DFT results

According to r2SCAN meta-GGA, tetragonal Zr4NO [#109] (-3% strain along the [001] axis, no transverse cell relaxation) has a strain energy Es of 16.98 meV atom⁻¹ and a longitudinal stress in uniaxial tension (+) or compression (−) of -11.47 GPa. According to MS0, monoclinic AlGa3N2As2 [#6] ((001) plane strained biaxially by +2%) has a computed electronic band gap of 0.00 eV. At the r2SCAN meta-GGA level, Mn3Au5 [Cmmm] (at 6 GPa) (remark: doubtful) shows a unit cell dimension b of 8.491 Å. At the SevenNet-l3i5 (machine-learned potential) level, orthorhombic La4AsSe2S [#69] shows an enthalpy of formation of -1.97 eV per atom. At the PET-MAD-S 1.6 (machine-learned potential) level, orthorhombic MgSn2P2 (magnesium tin phosphide) [#36] shows an enthalpy of formation of -0.22 eV per atom. At the HSE06+D3(BJ) level, 2H-niobium disulfide [#194] shows an average volume per atom of 18.3 Å3/atom. According to PET-OMat-S+D3(BJ) (machine-learned potential), monoclinic C6H2Cl2O4 [#14] (pressure: 1.5 GPa) has a minimum optical phonon frequency ω_min at the Γ point (imaginary modes negative) of 76.29 1/cm. At the DFT-LDA level, tetragonal intermetallic MnCoFe2 [#123] (uniaxial [001] strain of +1.5%) shows a density of states within about 0.2 eV of the Fermi energy of 1.306 states/eV per atom, an average band velocity magnitude at EF of 2.278 10⁵ m/s, a DOS spin polarization near EF of -1.39 %, a maximum local spin moment of 1.996 μ_B, a magnetocrystalline anisotropy per atom (positive favours an easy axis over an easy plane) of 0.059 meV atom⁻¹ and a magnetocrystalline anisotropy energy density (positive for an easy axis) of 0.907 MJ/m³. At the HSEsol level, RuCu [Pm-3m] shows a computed electronic band gap of 0.00 eV. According to mBEEF, trigonal Au3FeC6N6 [#162] has a density of states within about 0.4 eV of the Fermi energy of 0.437 states/eV per atom and a maximum local spin moment of 0.013 μ_B. According to PET-OMat-S (machine-learned potential), Ru12Al2Ge [I4/m] has an elastic stiffness constant C44 of 97.24 GPa, an isotropic Poisson ratio (VRH) of 0.347, a longitudinal sound velocity vl (polycrystalline) of 5.845 km s⁻¹, a polycrystalline transverse sound velocity of 2.829 km s⁻¹ and a θD^el of 393.4 K. According to mTASK, hexagonal molybdenum diselenide [#187] (pressure: 1 GPa) has a median photon energy hν for optical transitions of 4.427 eV. At the DFT (PBEsol) level, tetragonal intermetallic Cr2Rh3Cu [#123] shows a computed electronic band gap of 0.00 eV. According to LAK, tetragonal intermetallic Mo3Ga2 [#127] has a 589 nm reflectivity of 45.74 %, an optical constant n at 589 nm of 3.380, an extinction coefficient at 589 nm of 2.394, an optical constant n at 193 nm of 1.441 and an extinction coefficient at 193 nm of 1.718. At the r2SCAN meta-GGA level, monoclinic CsH3Cu2S2O10 [#12] shows an average of the 8 shortest interatomic distances from the Cs site of 3.164 Å. According to r2SCAN meta-GGA, tetragonal PZT 50/50 [#99] has an enthalpy of formation of -2.68 eV per atom.